First-principles data

A complex of N on the O site and Sn on the Hf site (N_O–Sn_Hf) in monoclinic hafnium(IV) oxide was studied in HSE, where its association energy for N_O⁴⁺ + Sn_Hf⁰ ⇌ (N_O–Sn_Hf)⁴⁺ (isolated defects minus complex) equals 0.09 eV, its association energy for N_O²⁺ + Sn_Hf⁰ ⇌ (N_O–Sn_Hf)²⁺ (isolated defects minus complex) equals 0.31 eV, its association energy for N_O¹⁺ + Sn_Hf⁰ ⇌ (N_O–Sn_Hf)¹⁺ (isolated defects minus complex) equals 0.43 eV and its association energy for N_O¹⁻ + Sn_Hf⁰ ⇌ (N_O–Sn_Hf)¹⁻ (isolated defects minus complex) equals 0.33 eV.